Simulation summary

the bands' velocities (r2SCAN, with PBEsol's spin-orbit correction) run on Sc6OsSb2 (space group P-62m) finished: intraband plasma energy at the r2SCAN level = 1.98 eV
r²SCAN run on Heusler ScNi2In finished: intraband plasma energy at the r2SCAN level = 5.37 eV, ρ(300 K) for 8 nm × 8 nm wire from r2SCAN = 21.7 μΩ-cm, phonon-limited resistivity at 77 K from the Ziman formula (r2SCAN) = 2.64 μΩ-cm, Drude mean free time of electrons at 300 K from the r2SCAN functional = 11.8 fs, temperature coefficient of the phonon-limited resistivity at 300 K in r2SCAN = 0.352 % per K, r2SCAN electrical resistivity anisotropy ratio (max/min) = 1.00
the bands' velocities (r2SCAN, with PBEsol's spin-orbit correction) run on TaMo7 (space group P4/mmm) finished: intraband plasma energy at the r2SCAN level = 6.14 eV
the bands' velocities (r2SCAN, with PBEsol's spin-orbit correction) run on BaAg2Au4 (space group I4/mmm) finished: intraband plasma energy at the r2SCAN level = 4.49 eV
the bands' velocities (r2SCAN, with PBEsol's spin-orbit correction) run on rock-salt ThN (space group Fm-3m) finished: intraband plasma energy at the r2SCAN level = 6.72 eV
the bands' velocities (r2SCAN, with PBEsol's spin-orbit correction) run on CaZr2Ir2 (space group I4/mmm) finished: intraband plasma energy at the r2SCAN level = 3.37 eV
r²SCAN run on LaCuSi (space group P6_3/mmc) finished: intraband plasma energy at the r2SCAN level = 2.37 eV, ρ(300 K) for 8 nm × 8 nm wire from r2SCAN = 68.3 μΩ-cm, phonon-limited resistivity at 77 K from the Ziman formula (r2SCAN) = 7.76 μΩ-cm, Drude mean free time of electrons at 300 K from the r2SCAN functional = 17.7 fs, temperature coefficient of the phonon-limited resistivity at 300 K = 0.364 % per K, r2SCAN electrical resistivity anisotropy ratio (max/min) = 3.69
r²SCAN run on Tb5As4S (space group I4/m) finished: intraband plasma energy at the r2SCAN level = 3.57 eV, ρ(300 K) for 8 nm × 8 nm wire from r2SCAN = 41.0 μΩ-cm, phonon-limited resistivity at 77 K from the Ziman formula (r2SCAN) = 2.93 μΩ-cm, Drude mean free time of electrons at 300 K from the r2SCAN functional = 19.8 fs, temperature coefficient of the phonon-limited resistivity at 300 K in r2SCAN = 0.363 % per K, r2SCAN electrical resistivity anisotropy ratio (max/min) = 1.05
r²SCAN run on SmZnGe (space group P63/mmc) finished: intraband plasma energy at the r2SCAN level = 2.69 eV, ρ(300 K) for 8 nm × 8 nm wire from r2SCAN = 58.5 μΩ-cm, phonon-limited resistivity at 77 K from the Ziman formula (r2SCAN) = 7.11 μΩ-cm, Drude mean free time of electrons at 300 K from the r2SCAN functional = 16.9 fs, temperature coefficient of the phonon-limited resistivity at 300 K = 0.353 % per K, r2SCAN electrical resistivity anisotropy ratio (max/min) = 2.74
the bands' velocities (r2SCAN, with PBEsol's spin-orbit correction) run on omega-WB2 finished: intraband plasma energy at the r2SCAN level = 5.53 eV
r²SCAN run on Ho3Cd8 (space group R-3m) finished: intraband plasma energy at the r2SCAN level = 2.89 eV, ρ(300 K) for 8 nm × 8 nm wire from r2SCAN = 56.9 μΩ-cm, phonon-limited resistivity at 77 K from the Ziman formula (r2SCAN) = 7.75 μΩ-cm, τ_Drude(300 K) = 16.6 fs, temperature coefficient of the phonon-limited resistivity at 300 K in r2SCAN = 0.342 % per K, r2SCAN electrical resistivity anisotropy ratio (max/min) = 2.87
the bands' velocities (r2SCAN, with PBEsol's spin-orbit correction) run on Ir2NbAl (space group P4/mmm) finished: intraband plasma energy at the r2SCAN level = 6.40 eV